ordered RbZnAs$_{0.5}$P$_{0.5}$ (space group #187), 1:1 superlattice by rMS-RPBEl → mean electron mass 0.08 electron masses
ordered GeSe$_{0.5}$Te$_{0.5}$ (space group #6) by r²SCAN+rVV10 → mean distance from Se to its 3 nearest neighbours 2.592 Å